Computed values

HSE predicts that polar Pca2₁ HfO2 containing Li on 6.25% of cation sites together with compensating O-site vacancies on 4.69% of O sites (unstressed, one Hf30Li2O61 special quasi-random structure, single-domain, long axis labelled 1, positive 3 along the polarization relative to the fluorite parent phase) (remark: not checked against measurements) has a piezoelectric constant d33,f of a clamped film (along c) of -1.06 pm/V.